Simulation summary

[HISS] KNaCuS2 (potassium sodium copper sulfide) in Cmc21, no. 36: calculated electronic band gap = 0.00 eV
[r2SCAN] AuAsO4 in I-4, no. 82, (100) face, 6.0 Å slab: ionization energy = 7.96 eV